Within HSE06 hybrid DFT, the Mn1 P1 Rh1 (010) surface (No. 62) (3.6 Å film) is found to have a WF of 4.28 eV.

the C1 Ga1 Ti2 (112̄0) surface (No. 166) (4.6 Å film) was studied in HSE06 hybrid DFT, where its WF equals 3.68 eV.

Within r²SCAN+SOC, the (100) surface of Y2HfGa2 (P4/mbm) (18.2 Å film) is found to have a WF of 3.17 eV.

Within HSE06 hybrid DFT, the Ga2 Pd1 Ru1 (110) surface (No. 123) (8.6 Å film) (remark: doubtful) is found to have a WF of 4.79 eV.

the Al5 Cu1 (101) surface (No. 123) (13.6 Å film) was studied in DFT (PBEsol), where its WF equals 4.03 eV.

the Hf3 Mo2 Pd1 (010) surface (No. 65) (20.6 Å film) was studied in TM, where its WF equals 4.54 eV.

Within r2SCAN meta-GGA, a slab cut parallel to the (112̄0) plane of Co2 La6 Pd1 (about 14 Å thick ({10-10} on the underlying hexagonal axes), with Y for the outermost La) is found to have a WF of 2.81 eV.

Within HSE06 hybrid DFT, the Ni5 Ta1 (100) surface (No. 12) (3.8 Å film) is found to have a WF of 4.53 eV.

Within DFT-LDA, the In4 Sc4 Y5 (101) surface (No. 87) (13.2 Å film) is found to have a WF of 3.35 eV.

Within mBEEF, the Cu1 Ta1 Zn2 (110) surface (No. 99) (7.9 Å film) is found to have a WF of 4.44 eV.

A free-standing 2D crystal of Fe1 Mn1 S2 (No. 115) (2 layers) was studied in rVV10 (remark: doubtful), where its WF equals 5.02 eV.

Within mBEEF, the C2 Mo1 Sc1 (112̄0) surface (No. 194) (7.8 Å film) is found to have a WF of 3.67 eV.

A slab cut parallel to the (100) plane of Sb1 V1 Zr1 (about 8 Å thick (on the ordered crystal's own axes), with Bi for the outermost Sb) was studied in DFT (PBEsol), where its WF equals 4.11 eV.

Within r²SCAN+rVV10, the Ni3 V1 (0001) surface (No. 194) (8.2 Å film) is found to have a WF of 5.14 eV.

Within r²SCAN+SOC, the Pt1 Ta1 (110) surface (No. 123) (13.8 Å film) is found to have a WF of 4.52 eV.

Within MGGAC, the (001) surface of bct Sn (I4/mmm) (21.9 Å film) is found to have a WF of 4.33 eV. Measurements on Sn (γ, hexagonal) find a work function of 4.28 eV (above about 200 C transition, photoelectric).

A slab cut parallel to the (010) plane of Al1 Cu1 (about 8 Å thick (on the ordered crystal's own axes), with Sn for the outermost Al) was studied in MS0, where its WF equals 4.08 eV.

Within v2-sregTM, the Ba1 Ga2 Mg1 Zn1 (100) surface (No. 119) (9.1 Å film) is found to have a WF of 3.34 eV.

the Cu2 P2 Sn1 (101̄1) surface (No. 164) (8.8 Å film) was studied in HSE06 hybrid DFT, where its WF equals 4.56 eV.

Within r2SCAN meta-GGA, the Al1 C1 Cr1 Ti1 (112̄0) surface (No. 187) (5.8 Å film) is found to have a WF of 3.51 eV.

Within r2SCAN meta-GGA, the Al3 Ga1 Ge2 W3 (001) surface (No. 5) (20.0 Å film) is found to have a WF of 4.40 eV.

Within HSEsol, a slab cut parallel to the (110) plane of Ag2 In1 Y1 (about 10 Å thick, with Cd for the outermost Ag) is found to have a WF of 4.13 eV.

Within r2SCAN meta-GGA, a slab cut parallel to the (110) plane of As1 Ca2 P1 Sn2 (about 12 Å thick, with Sr for the outermost Ca) is found to have a WF of 3.62 eV.

Within r2SCAN meta-GGA, the (010) surface of La2InGe (Amm2) (9.2 Å film) is found to have a WF of 3.07 eV.

Within HISS, the Ir2 Zr1 (001) surface (No. 141) (18.5 Å film) is found to have a WF of 4.68 eV.

Within r²SCAN+SOC, the Ge3 Se4 (010) surface (No. 12) (9.3 Å film) is found to have a WF of 5.06 eV.

The (11-20) surface of Sc2AsTe (P63/mmc) (7.8 Å film) was studied in DFT (PBEsol), where its WF equals 3.91 eV.

Within DFT (PBEsol), the La1 Rh2 (101̄0) surface (No. 194) (4.6 Å film) is found to have a WF of 2.75 eV.

the Ag2 Al4 Cu1 (010) surface (No. 44) (7.7 Å film) was studied in DFT (PBEsol) (remark: doubtful: the cells may differ in a second way, such as a distortion that only some of them made, so their differences needn't come from the stated change), where its WF equals 4.49 eV.

the As1 Sn3 Te2 (001) surface (No. 12) (6.6 Å film) was studied in DFT (PBEsol), where its WF equals 4.65 eV.

Within DFT (PBEsol), the alpha-RhBi₂ (010) surface (13.6 Å film) is found to have a WF of 4.25 eV.

A slab cut parallel to the (101) plane of Ru2 Ta3 W1 (about 9 Å thick ({310} on the underlying cubic axes)) was studied in r2SCAN meta-GGA, where its WF equals 4.28 eV.